First-principles data

Co2P2O7 (P21/c) by r²SCAN+U => magnetic moment per atom 0.0 μ_B/atom